Formula, Space group, Method, Bulk modulus [GPa], expt.
rutile GeO2, P42/mnm, r²SCAN+rVV10, 259, "bulk modulus = 258 GPa (rutile, K' assumed 7)"
lithium metagermanate, #36, PBE0, 73, -